Formula; Space group; Case; Method; Result
(011) Cr2Na2O7 surface; P-1; terminated by O over O and 2 O; DFT (r2SCAN); outward displacement of the outermost O atoms relative to the slab centre 0.08 Å
PbBiVO5; C2/m; (11-1) surface, ending in Pb over O; DFT (r2SCAN); outward displacement of the outermost Pb atoms relative to the slab centre -0.19 Å